Calculated properties

RPBE at r²SCAN's lattice run on wurtzite aluminum nitride [P63mc], defect pair of a gallium substitutional on aluminum and an oxygen substitutional on nitrogen (Ga_Al–O_N), -1 charge state, slightly distorted from Cs to C1 symmetry finished: mean distance from O to 3 Al neighbours (for the defect's O) = 1.814 Å